{"formula": "gaseous Mo(O)EtCl", "case": "name: chloro(ethyl)oxomolybdenum", "xc": "ωB97M-V//ωB97X-D3(BJ)", "Mo 4d contribution to the orbital occupied by the extra electron in the rearranged anion [%]": 76, "Cl 3p contribution to the orbital occupied by the extra electron in the rearranged anion [%]": 9, "O 2p contribution to the orbital occupied by the extra electron in the rearranged anion [%]": 6, "excess-electron orbital RMS radius, rearranged anion [angstrom]": 1.5}